a Ti$_2$Mo$_3$(100) slab [C2/m, #12] (19.0 Å film) was studied in RPBE, where its work function equals 2.68 eV.

Within PW91, a CSi$_3$(11-20) slab [P3m1, #156] (5.1 Å film) is found to have a work function of 5.22 eV.

Within GGA-PBE, a RhCuAl$_4$(100) slab [I422, #97] (12.1 Å film) is found to have a work function of 4.23 eV.

A (100)-cut slab of ordered Hf$_{0.5}$Zr$_{0.5}$Si (about 11 Å thick (on the ordered crystal's own axes)) was studied in GGA-PBE, where its work function equals 3.62 eV.

Within GGA-PBE, a (110)-cut slab of ordered InTe$_{0.5}$Se$_{0.5}$ (about 9 Å thick ({100} on the underlying cubic axes)) (remark: doubtful: the k-mesh, or the interpolation on it, may be too coarse) is found to have a work function of 4.33 eV.

a Zr$_2$Ag(001) slab [I4/mmm, #139] (12.1 Å film) was studied in DFT-LDA, where its work function equals 4.01 eV.

a MnP-type MoAs(100) slab (12.1 Å film) was studied in GGA-PBE, where its work function equals 4.72 eV.

Within GGA-PBE, a (010) film of PtZnGa8 (about 12 Å thick (on the ordered crystal's own axes)) is found to have a work function of 4.01 eV.

Within GGA-PBE, a ZrPtGe$_2$(100) slab [Pmn2$_1$, #31] (4.1 Å film) (remark: doubtful) is found to have a work function of 4.48 eV.

an ordered Hf$_{0.5}$Ti$_{0.5}$Si$_2$(010) slab [Amm2, #38] (7.2 Å film) was studied in GGA-PBEsol, where its work function equals 4.58 eV.

Within PW91, a NiAs-type VP(10-10) slab (8.0 Å film) is found to have a work function of 4.60 eV.

When WSi2 (I4/mmm) is measured, the work function is 4.7 eV (approximate mid-value of reported values). Within GGA-PBE, a tetragonal WSi$_2$(001) slab (3.9 Å film) is found to have a work function of 4.47 eV.